r²SCAN+rVV10 run on tetragonal (P42/nmc) ZrO2 with Ca on 3.12% of the cation sites and compensating vacancies on 1.56% of the O sites, clamped to the polar phase's (001) plane at -3% biaxial strain, in its own lowest orientation, one quasi-random Zr31CaO63 cell finished: effective number of nearest neighbors of Ca = 6.7, mean bond length of calcium atoms = 2.293 angstrom, effective number of nearest neighbors of Zr = 6.6, mean bond length of zirconium atoms = 2.138 angstrom, effective number of nearest neighbors of O = 3.4, mean bond length of oxygen atoms = 2.141 angstrom
r²SCAN+rVV10 run on antipolar orthorhombic (Pbca) Hf0.5Zr0.5O2 with Ca on 3.12% of the cation sites and compensating vacancies on 1.56% of the O sites, clamped to the polar phase's (001) plane at +3% biaxial strain, in its own lowest orientation, one quasi-random Zr16Hf15CaO63 cell finished: effective number of nearest neighbors of Ca = 6.0, mean bond length of calcium atoms = 2.343 angstrom, effective number of nearest neighbors of Hf = 6.6, mean bond length of hafnium atoms = 2.146 angstrom, effective number of nearest neighbors of Zr = 6.7, mean bond length of zirconium atoms = 2.164 angstrom
r²SCAN+rVV10 run on t-HfO2:Ca (P42/nmc) with 3.12% Ca on the cation sublattice and 1.56% charge-compensating V_O on the O sublattice, in-plane lattice fixed to the polar phase's (001) plane at -1% biaxial strain, most stable orientation of this phase, one Hf31CaO63 special quasirandom structure finished: effective number of nearest neighbors of Ca = 6.7, mean bond length of calcium atoms = 2.312 angstrom, effective number of nearest neighbors of Hf = 6.6, mean bond length of hafnium atoms = 2.130 angstrom, effective number of nearest neighbors of O = 3.3, mean bond length of oxygen atoms = 2.133 angstrom